- ordered Mg0.25Cd0.25Zn0.5O (Amm2), ε_[010] = -0.8%, uniaxial: PBEsol (remark: doubtful: differences from other cells or methods may come from unequal k-meshes, smearings or other settings) average electron effective mass 0.17 m_e
- Nb2HfSi6 (C222): PET-OMat-S (machine-learned potential) heat of formation -0.51 eV atom⁻¹
- GaAl2N3 (Immm), +1.6% uniaxial strain along [100], other dimensions held: PBEsol+D3(BJ) hole effective mass (harmonic mean over directions) 0.718 m_e
- Ba2BiTaS6 (Fm-3m): GLLB-SC calculated lowest direct bandgap 2.185 eV